* GeO2N in Pm: r²SCAN+rVV10 and r²SCAN (remark: signs depend on the cell's orientation) piezoelectric charge constant (d11) -14.0 pC/N, piezoelectric charge constant (d12) 0.2 pC/N, piezoelectric charge constant (d13) 11.5 pC/N, piezoelectric charge constant (d15) 6.2 pC/N, piezoelectric charge constant (d24) -1.2 pC/N, piezoelectric charge constant (d26) 5.5 pC/N
* ullmannite-type BiIrSe: r2SCAN (remark: signs depend on the cell's orientation) piezoelectric charge constant (d14) -1.4 pC/N
* Cr2VS4 in Cm: r²SCAN and HSE06 (remark: signs depend on the cell's orientation) piezoelectric charge constant (d31) 1.0 pC/N, piezoelectric charge constant (d32) 2.4 pC/N, piezoelectric charge constant (d33) -5.2 pC/N, piezoelectric charge constant (d35) -0.1 pC/N
* CuCr4TiSe8 in F-43m: r²SCAN+U and HSE06 (remark: signs depend on the cell's orientation) piezoelectric charge constant (d14) 7.8 pC/N